Calculated properties

[r²SCAN+U] FeVO4 (iron vanadium oxide) [I41md]: weak magnetisation μ0M = 0 mT